First-principles data

Task: estimate the ωB97X-D3(BJ) result for gaseous SbBr2⁺ (singlet, cation of: antimony dibromide).
Answer: r(Sb-Br) (center to ligand) 2.381 angstrom and Br-Sb-Br bond angle 100 degrees